Computed values

crystal; symmetry; case; theory; result; experiment
CdGa4Sb4Se; #160; -; r²SCAN+rVV10; bulk modulus K 55 GPa; -
MgMn2Rh2O8; #44; start: r²SCAN; DFT (r²SCAN); r²SCAN bandgap before the G₀W₀ correction 1.04 eV; -
Ti2MoCu; #123; -; r2SCAN; bulk modulus K 152 GPa; -
BiIn4Te3; #139; -; r²SCAN+rVV10, with independent particles; "extinction coefficient k of the film at 193 nm 1.81; refractive index n of the film at 193 nm 1.21; absorber thickness for OD = 3 at λ = 193 nm 61 nm"; -
Ru2VGa; #225; -; r2SCAN; "density ρ 10.06 g/cm³; E_hull (compound itself excluded from the hull) -145 meV per atom; cohesion energy 5.58 eV per atom; Fermi-level density of states 0.13 per eV per atom"; -
Ba3LaAu4(110) slab; #123; -; r2SCAN; E_vac − E_F 2.39 eV; -
KTeF5; Pbcm; -; perturbation theory for the dielectric response (r²SCAN); ε_∞ (polaron model input) 2.17; -
Y2Ge2O7; P-1; -; HSE06; "calculated lowest direct bandgap 5.15 eV; bandgap calculated with spin–orbit coupling (SOC) 5.15 eV"; -
NdRh6Sb4; #187; -; r²SCAN+rVV10; bulk modulus K 172 GPa; -
Sc3CrO6; #148; -; r2SCAN; "shear modulus G 87 GPa; Young's modulus 226 GPa"; -
Ca2Hf7O16; R-3; (0001) surface; r2SCAN; surface energy 1.31 J/m²; -
monticellite (CaMgSiO4); -; temperature: 300; r2SCAN; κ_ph ∥ c (300 K, BTE, r2SCAN) 7.69 W/(m K); thermal conductivity 3.18 W/(m K) (monticellite, 298 K)
KLiZn3O4; Cm; -; at 0 K, r²SCAN; "maximum clamped Pockels coefficient r^S 4.56 pm/V; n³r^S/ε in the optimum orientation (ε ∥ applied field) 2.54 pm/V; maximum n³r (clamped) 30.4 pm/V"; -
Li4NiAl4Si4; P-43m; -; HSE06; calculated bandgap energy 0.00 eV; -
Zn2ZrO4; #12; -; r2SCAN; r2SCAN-BTE phonon thermal conductivity at 300 K, maximised over all directions 13.58 W/(m K); -
CaAl2SnAs4; #121; temperature: 300; Boltzmann equation in PET-MAD, on a structure that the potential relaxed and DFT didn't; "MLIP-BTE ⟨κ_lat⟩ at 300 K 4.33 W/(m K); lattice contribution to the thermal conductivity at 300 K, maximum over all directions (Boltzmann transport, machine-learnt potential) 4.84 W/(m K); lattice thermal conductivity along the least conductive direction at 300 K (BTE, machine-learned potential) 3.30 W/(m K); anisotropy factor κ_lat(max)/κ_lat(min) at T = 300 K from the BTE with MLIP force constants 1.47; isotopically pure mean κ_L at 300 K (MLIP, BTE) 4.35 W/(m K); MLIP-BTE average phonon linewidth normalized by frequency at 300 K 1.31 %"; -
BaLa2ZnO5; #140; -; Boltzmann equation in r²SCAN; "coherence fraction κ_C/(κ_P + κ_C) at 300 K from r2SCAN BTE calculations 18.81 %; maximum-to-minimum directional phonon thermal conductivity ratio at 300 K from the r²SCAN functional 1.17; smallest principal value of the lattice thermal conductivity tensor at 300 K calculated with the r²SCAN functional 2.39 W/(m K); mean fractional phonon linewidth ⟨Γ/ω⟩ at T = 300 K from r²SCAN 3.6 %; average κ_L at 300 K (BTE, r2SCAN) 2.52 W/(m K)"; -
InAl7Sb8; #216; temperature: 300, mass of: Sb, mass: 74.9; Boltzmann equation in r²SCAN+rVV10, with Sb's mass set to 74.9; "four-phonon contribution to the total scattering rate of heat-carrying phonons at 300 K with one element's mass modified (BTE, r2SCAN) 17.0 %; Λ_50 at 300 K (phonon BTE, r2SCAN, mass of one element changed) 242.0 nm; lattice thermal conductivity along the a axis at 300 K from the Boltzmann transport equation in r2SCAN with the atomic mass of one element changed 27.78 W/(m K); b-axis lattice thermal conductivity at 300 K (BTE, r2SCAN) with the atomic mass of one element changed 27.78 W/(m K); κ_L along c at 300 K (r2SCAN BTE, mass of one atomic species changed) 27.78 W/(m K)"; -
Heusler Co2HfAl; -; -; r2SCAN; formation energy per atom -0.57 eV per atom; -
Y2Rh3In; #164; -; r2SCAN; phonon-limited resistivity at 300 K along the most conductive direction (r2SCAN, with any spin-orbit correction) 18.70 uOhm cm; -
InSbS4; #10; -; r²SCAN+rVV10; r2SCAN-BTE phonon thermal conductivity at 300 K, maximised over all directions 11.66 W/(m K); -
CaGeO3 perovskite; #62; -; r²SCAN+rVV10; "density ρ 5.19 g/cm³; E_hull (compound itself excluded from the hull) 45 meV per atom; cohesion energy 5.52 eV per atom"; density 5.17 g/cm³ (perovskite)
Nb3Te; Pm-3n; -; r2SCAN; volume per atom 18.3 A^3/atom; -
CaMn4O8; #2; -; r²SCAN+U; bulk modulus K 96 GPa; -